DFT results

crystal  symmetry  case  theory  remark  defect formation energy [eV]
Na2InBiI6  R3  V_Na⁰ center (site 2 of 2), 40-atom simulation cell, with respect to the elemental phases  optB88-vdW  doubtful: it includes the strain energy of another functional's geometry  2.92
Sc5PtNi4  P4/mmm  neutral Pt-on-Sc antisite (site 2 of 3), 40-atom cell, from the pure elements  PET-MAD-S 1.6 (machine-learned potential)  -  -0.15
IrPt2Ni3Al6  P4mm  Ir_Ni⁰ center (next to 8 Al), 48-atom simulation cell, with respect to the elemental phases  DFT-PBEsol  -  -0.46
Tl2CuNiF6  P4/mmm  neutral F vacancy (next to 1 Cu and 1 Ni), 30-atom cell, from the pure elements  r2SCAN+rVV10  not the ground state  3.39
Ir2Al3  P-3m1  neutral Ir interstitial, 45-atom cell, Al-rich  PET-OMat-S (machine-learned potential)  -  0.12
LaVNiP2  I-4m2  Ni_V⁰ center, 25-atom simulation cell, with respect to the elemental phases  DFT-r2SCAN  doubtful: it includes the strain energy of another functional's geometry  0.17
Mg2YSnN  P4/mmm  Mg_Y⁰ center, 30-atom simulation cell, with respect to the elemental phases  DFT-r2SCAN  -  2.10
SnSiGe2  Cm  neutral Sn-on-Si antisite (site 2 of 4), 32-atom cell, from the pure elements  PET-MAD-S 1.6 (machine-learned potential)  -  0.07
In4Ga2P5As  Cm  V_In⁰ center (site 1 of 4), 36-atom simulation cell, with respect to the elemental phases  r2SCAN+D3(BJ)  doubtful: it includes the strain energy of another functional's geometry  4.12
Zr3AlC  Cmcm  Al_Zr⁰ center (14-fold site), 30-atom simulation cell, with respect to the elemental phases  DFT-HSE06  doubtful: it includes the strain energy of another functional's geometry  1.71
Nb8CN3  P-3m1  V_N⁰ center (site 1 of 2), 48-atom simulation cell, with respect to the elemental phases  DFT-HSE06  doubtful: it includes the strain energy of another functional's geometry  3.50
Ti5FeN6  C2/m  V_N⁰ center (site 2 of 2), 36-atom simulation cell, with respect to the elemental phases  DFT-PBEsol  not the ground state  2.20
Hf6ZrC3N4  C2/m  V_N⁰ center (next to 3 Hf and 3 Zr), 42-atom simulation cell, with respect to the elemental phases  PET-OMAD-S (machine-learned potential)  -  3.43
LaNiCu11  P-1  V_Cu⁰ center (next to 8 Cu and 2 Ni), 26-atom simulation cell, with respect to the elemental phases  DFT-r2SCAN  -  1.25
CsAgF3  Cmmm  V_F⁰ center (site 1 of 2), 30-atom simulation cell, with respect to the elemental phases  optPBE-vdW  doubtful: it includes the strain energy of another functional's geometry  2.15
Ir2InO6  P-31m  N_i⁰ center, 27-atom simulation cell, with respect to the elemental phases  DFT-r2SCAN  -  2.99
Hf6MnSn2  P-62m  V_Sn⁰ center, 27-atom simulation cell, with respect to the elemental phases  MACE-MPA-0 (machine-learned potential)  doubtful: it relaxed to a cell whose proportions differ from the given one's by over 8%  3.00
Sr3Fe2SnO9  P-3  V_Sr⁰ center (site 2 of 2), 45-atom simulation cell, with respect to the elemental phases  DFT-HSE06  doubtful: it includes the strain energy of another functional's geometry  9.60
La5Ir2Sb  Fmmm  V_La⁰ center (3-fold site), 32-atom simulation cell, with respect to the elemental phases  DFT-HSE06  doubtful: it includes the strain energy of another functional's geometry  1.72
Sn2Sb2Te5  Cm  neutral Sb vacancy (site 1 of 2), 36-atom cell, from the pure elements  PET-OMat-S (machine-learned potential)  -  0.83
RuPt  P4/mmm  neutral O interstitial, 32-atom cell, Pt-rich  TM  doubtful: it includes the strain energy of another functional's geometry  1.88
Sr2Zn4AlGe3  P-4m2  V_Zn⁰ center (site 1 of 3), 30-atom simulation cell, with respect to the elemental phases  DFT-PBEsol  -  0.94
LaZnSi  I-4m2  V_La⁰ center (next to 8 Si and 4 Zn), 30-atom simulation cell, with respect to the elemental phases  DFT-PBEsol  -  4.47
CdZn2Se3  I-4m2  neutral Se vacancy (next to 2 Cd and 2 Zn), 30-atom cell, from the pure elements  DFT-HSE06  -  2.91
HfTiInN  P-3m1  V_N⁰ center (next to 6 Ti), 32-atom simulation cell, with respect to the elemental phases  DFT-PBEsol  -  4.99
SnGe13C2  Cm  V_C⁰ center (site 1 of 2), 48-atom simulation cell, with respect to the elemental phases  DFT-PBEsol  -  -2.60
Ti3AsN  Cmcm  neutral N-on-As antisite, 30-atom cell, from the pure elements  DFT-PBEsol  -  0.97
Ba2SrAg6  P-31m  V_Ba⁰ center, 27-atom simulation cell, with respect to the elemental phases  MACE-MPA-0 (machine-learned potential)  -  2.57
CdGa4O7  C2/c  V_Ga⁰ center (site 2 of 2), 24-atom simulation cell, with respect to the elemental phases  DFT-HSE06  -  10.06
Pb4S3Se  P2/m  neutral S vacancy (site 1 of 3), 32-atom cell, from the pure elements  SCAN+rVV10  doubtful: it includes the strain energy of another functional's geometry  2.32
TiTaGe  P31m  neutral Ti vacancy, 27-atom cell, from the pure elements  OFR2  doubtful: it includes the strain energy of another functional's geometry  1.30
NbPtB  Cmcm  V_Nb⁰ center, 30-atom simulation cell, with respect to the elemental phases  DFT-r2SCAN  -  4.03